| Crystal | Space group | Case | Theory | Remark | Result |
|---|---|---|---|---|---|
| NbNiSi | P42/mmc | (101) surface, 6.6 Å film | AM05 | doubtful: it includes the strain energy of another functional's geometry | surface energy 1.9 J/m² |
| orthorhombic WTa₂ | Fmmm, no. 69 | - | GGA-PBEsol | - | near-Fermi-level density of states (DOS, window half-width ≈ 0.2 eV) 0.911 states/eV per atom; average electron speed at the Fermi level 5.685 10⁵ m/s |
| triclinic LiNa₇B₄O₁₀ | P1, no. 1 | - | GGA-PBE | - | ΔHf -2.1 eV per atom |
| monoclinic Pt₂GeSi | P2₁/m, no. 11 | (010) slab, film 5.5 angstroms in thickness | PET-OMAD-S (machine-learned potential) | - | surface energy 1.5 J/m² |